At the transition-state theory on HSE06-D3(BJ)//r2SCAN+rVV10 level, the reaction O-H* + Ru(cymene)(chd) → O-Ru(cymene)(chd·H)* (Ru(cymene)(chd) = (1,3-cyclohexadiene)(p-cymene)ruthenium) at a full inhibitor layer of bis(dimethylamino)dimethylsilane (bound by SiMe2(NMe2)2 + H* → SiC4H12N* + C2H7N; 2.1 per nm²), less one molecule per cell, on amorphous SiO₂ surface with an OH density of 4.1 nm⁻² (1.45 nm² periodic slab, gas held at 10 Pa) (remark: not checked against measurements; one patch of a glass that a learned potential made; the reference layer relaxed to a lower form; the slab has a lower form; with estimated vibrations) shows an activation energy for reaction out of the adsorbed state from the Arrhenius equation at 250 °C of 0.92 eV, a log10 of the forward rate constant from the adsorbed state (s⁻¹) at 250 °C of 3.1, a log10(k_rev/s⁻¹) at 250 °C of 12.3 and a lg(r_f / s⁻¹) per site, reverse reaction excluded, T = 250 °C of -2.8.
According to transition-state theory on optB88-vdW//r2SCAN+rVV10, the reaction Mo(CO)6 → Mo(CO)5* + CO* at a full inhibitor layer of pyrrole (bound by pyrrole → C4H4N* + ½ H2; 4.7 per nm²) on bare tungsten(110) (1.48 nm² periodic slab, gas held at 10 Pa) (remark: not checked against measurements; an unconfirmed saddle; the inhibitors move aside, over an unknown barrier; with estimated vibrations) has an activation energy for reaction out of the adsorbed state from the Arrhenius equation at 250 °C of 1.64 eV, a log10 of the forward rate constant from the adsorbed state (s⁻¹) at 250 °C of -5.8, a log10(k_rev/s⁻¹) at 250 °C of -2.6 and a log10 of the fraction of impinging molecules that react at 250 °C of -15.6.